First-principles data

Cu interstitial at the (111) intrinsic stacking fault in SiC (carborundum) (F-43m) (charge +1, relative to its lowest site in the bulk on the polar fault's lower-energy side) was studied in r2SCAN (VASP) (remark: not checked against measurements; uncertain by about 0.01 eV from the potential step across the fault), where its defect site energy at a distance of 0.9 Å from the central plane of the fault in the anion-face direction (coordination: 3 C) equals 0.505 eV, its relative energy of the site coordinated by 3 C, 1.6 Å from the fault centre towards the cation-terminated face equals 0.384 eV, its defect site energy at a distance of 3.5 Å from the central plane of the fault in the anion-face direction (coordination: 4 C) equals 0.240 eV, its relative defect energy ΔE at a site with 4 silicon and 6 carbon neighbours, 3.5 Å from the fault mid-plane on the cation-face side equals 1.667 eV, its site energy at 4.1 Å from the fault center toward the anion face, next to 4 Si and 6 C equals 1.850 eV and its relative energy of the site coordinated by 4 C, 4.1 Å from the fault centre towards the cation-terminated face equals 0.018 eV.
The solute element Bi at the (110)-oriented free surface of Mo (molybdenum) (Im-3m) (unreconstructed, with the step along [1-11], on the vicinal (5 4 -1) surface with terraces 11.5 Å wide, one Bi per 8.1 Å of step, relative to Bi in place of a top-layer Mo atom in the terrace's middle) was studied in RPBE on rescaled PBEsol geometries (remark: not checked against measurements), where its site energy for substitution of a step-edge Mo atom equals -0.56 eV, its site energy as a step-attached adatom (extra Mo atom referenced to the bulk) equals -0.60 eV and its site energy of the solute adsorbed on the terrace, with a bulk reservoir for the extra molybdenum atom equals -0.13 eV.
Within PBEsol, the solute Ag on the (111) surface of Rh (Fm-3m) (unreconstructed, with the B step (close-packed, with a triangular microfacet), on the vicinal (332) surface with terraces 12.3 Å wide, one Ag per 8.0 Å of step, relative to Ag in place of a top-layer Rh atom in the terrace's middle) (remark: not checked against measurements) is found to have a site energy for substitution of a step-edge Rh atom of -0.38 eV, a site energy of the solute embedded in the lower terrace in place of a top-layer rhodium atom at the step foot of 0.76 eV, a site energy as a step-attached adatom (extra Rh atom referenced to the bulk) of -0.31 eV and a site energy of the solute adsorbed on the terrace, with a bulk reservoir for the extra rhodium atom of 0.27 eV.
Within r2SCAN+rVV10 on rescaled PBEsol geometries, the solute element Mg at the (111)-oriented free surface of Cu (copper) (Fm-3m) (unreconstructed, with the A step (close-packed, with a square microfacet), on the vicinal (557) surface with terraces 12.4 Å wide, one Mg per 7.6 Å of step, relative to Mg in place of a top-layer Cu atom in the terrace's middle) (remark: not checked against measurements) is found to have a site energy for substitution of a step-edge Cu atom of -0.21 eV, a site energy of the solute embedded in the lower terrace in place of a top-layer copper atom at the step foot of 0.16 eV, a site energy as a step-attached adatom (extra Cu atom referenced to the bulk) of -0.16 eV and a site energy of the solute adsorbed on the terrace, with a bulk reservoir for the extra copper atom of 0.37 eV.
Within PBEsol on rescaled r2SCAN geometries (VASP), Fe_In at the ISF on the (111) plane in InAs (indium monoarsenide) (F-43m) (charge 0, relative to its site in the bulk) (remark: not checked against measurements) is found to have a site energy at 0.4 Å from the fault center toward the cation face (hexagonal stacking) of -0.012 eV and an E_site (hexagonal stacking, 3.1 Å from the fault midplane toward the anion face) of -0.016 eV.
Within PBEsol on rescaled r2SCAN geometries (VASP), interstitial oxygen at a coherent (111) twin boundary in Ge (germanium) (Fd-3m) (charge 0, relative to its lowest site in the bulk) (remark: not checked against measurements) is found to have a site energy at 0.0 Å from the fault center with 2 Ge neighbors of -0.093 eV.
Y solute atom at an Au lattice site, coherent TB on (111), in Au (gold) (Fm-3m) (relative to its site in the bulk) was studied in PBEsol on rescaled r2SCAN geometries (VASP) (remark: not checked against measurements), where its relative energy of the site with local hexagonal stacking at a distance of 0.0 Å from the middle of the fault equals 0.000 eV and its segregation energy in a cubic-stacked layer 2.4 Å from the fault centre equals -0.026 eV.
C_Sb at the ISF on the (111) plane in AlSb (aluminium antimonide) (F-43m) (charge -1, relative to its site in the bulk on the polar fault's lower-energy side) was studied in HSE06 on r2SCAN geometries (VASP) (remark: not checked against measurements; uncertain by about 0.005 eV from the potential step across the fault), where its E_site (hexagonal stacking, 0.5 Å from the fault midplane toward the anion face) equals 0.032 eV, its site energy at 3.1 Å from the fault center toward the cation face (hexagonal stacking) equals 0.030 eV and its site energy at 4.0 Å from the fault center toward the anion face (cubic stacking) equals 0.010 eV.